We ran DSH+SOC on NaSnIrH6 in P3m1 (on the lattice of NaPbIrH6) and found that its theoretical band gap is 2.67 eV.
When CdHg₂ZnTe₄ in Cm, monoclinic is calculated with MACE-MPA-0 (machine-learned potential), the volume is 35.0 Å³/atom.